HSE06 run on Cs₂AsTe₃ (P2₁/c, monoclinic) finished: calculated least direct gap = 1.51 eV
r²SCAN run on TmMoO₄F (102̄) surface (P2₁/c, monoclinic) finished: adsorption energy of whole H2 in r2SCAN = -0.12 eV